{"formula": "the gas-phase dissociative ionization e⁻ + Al(allyl) → Al + allyl⁺ + 2 e⁻", "xc": "CCSD(T)//ωB97X-D3(BJ)", "remark": "not checked against measurements", "thermochemical threshold energy at 0 K [eV]": 10.75}